First-principles data

## CuF2, sheet
DFT-HSE06 results
ionization energy: 9.85 eV

## GaTe, 2D sheet, biaxially strained in plane by +1%
DFT-PBEsol results
ionization energy: 5.08 eV